According to revTPSS, neutral Sb on the As site (site 5 of 5) in Al5As5InSb [Cm, no. 8] (36-atom simulation cell, with respect to the elemental phases) (remark: doubtful: it includes the strain energy of another functional's geometry) has a formation energy of 0.77 eV. At the MACE-MPA-0 (machine-learned potential) level, a neutral vacancy on the Cd sublattice (site 3 of 4) in ordered Cd0.875Zn0.125S [Imm2, no. 44] (32-atom simulation cell, with respect to the elemental phases) shows a formation energy of 2.09 eV. At the PET-OMat-S (machine-learned potential) level, a neutral vacancy on the Sc sublattice in Ge2NSc2V2 [I4/mmm, no. 139] (35-atom simulation cell, with respect to the elemental phases) shows a formation energy of 2.96 eV. According to DFT (PBEsol), a neutral vacancy on the W sublattice (next to 3 S and 3 Se) in a sheet of S4Se2SnW2 (27-atom simulation cell, with respect to the elemental phases) has a formation energy of 4.56 eV. At the MACE-MPA-0 (machine-learned potential) level, a neutral Ag-on-Si antisite in SrAg2Si2 [I4/mmm] (25-atom cell, from the pure elements) shows a formation energy of 0.60 eV. At the r2SCAN meta-GGA level, a neutral vacancy on the Pt sublattice in intermetallic Mg5Pt4Zn4 [P-1, no. 2] (26-atom simulation cell, with respect to the elemental phases) shows a formation energy of 1.92 eV. At the HSE06 hybrid DFT level, neutral Ga on the Ti site in intermetallic Ti2ZnGa [P4/mmm, no. 123] (32-atom simulation cell, with respect to the elemental phases) (remark: doubtful: it includes the strain energy of another functional's geometry) shows a formation energy of 0.30 eV. According to HSE06+D3(BJ), a neutral vacancy on the Ga sublattice (site 2 of 3) in Ga3InSTe3 [P3m1, no. 156] (32-atom simulation cell, with respect to the elemental phases) (remark: doubtful: it includes the strain energy of another functional's geometry) has a formation energy of 2.86 eV. According to DFT (PBEsol), a neutral vacancy on the Cd sublattice (site 3 of 3) in Cd3Pb4S5Te2 [P1, no. 1] (28-atom simulation cell, with respect to the elemental phases) has a formation energy of 1.84 eV. At the revTPSS level, a neutral As interstitial in Fr3As [P63/mmc] (24-atom cell, As-rich) (remark: doubtful: it includes the strain energy of another functional's geometry) shows a formation energy of 1.08 eV. According to PET-OMat-S (machine-learned potential), a neutral vacancy on the Pd sublattice in intermetallic CaPtPdGa2 [I-4m2, no. 119] (25-atom simulation cell, with respect to the elemental phases) has a formation energy of 1.10 eV. At the SevenNet-l3i5 (machine-learned potential) level, neutral H in an interstitial position in yttrium gold silicide YAuSi [Pnma, no. 62] (24-atom simulation cell, with respect to the elemental phases) (remark: doubtful: it relaxed to a cell whose proportions differ from the given one's by over 8%) shows a formation energy of -0.07 eV.